Calculated properties

Compound; Space group; System; Method; Density of states within about 0.4 eV of the Fermi level [states/eV per atom]; Energy relative to the unstrained cell [meV/atom]; Mean in-plane stress, positive in tension [GPa]
Mn5Si3; P6_3/mcm; -3% biaxial strain in the (0001) plane; DFT (r2SCAN); 0.939; 35.75; -17.49